DFT results

Q: What does r2SCAN meta-GGA give for NiPdW (space group #63)?
A: The small-sphere absorption in water over the 400–700 nm range is 8.9 μm²/μm³ and the small-sphere absorption in water over the 700–1350 nm range is 4.0 μm²/μm³.

Q: What does r2SCAN meta-GGA give for Ti5Ir6Zn (space group Immm)?
A: The density of states at the Fermi energy is 0.72 per eV per atom.

Q: What does r2SCAN meta-GGA give for Ba3CaCu (space group #221)?
A: The V/N is 52 Å^3/atom.

Q: What does r2SCAN meta-GGA give for Cl6Eu5O4Si (space group #15)?
A: The shear modulus is 21.2 GPa, the Young's modulus (Y) is 54.7 GPa, the Poisson's ratio ν is 0.29, the mass per unit volume is 5.27 g/cm3, the K is 42.4 GPa and the universal elastic anisotropy (A_U) is 0.50.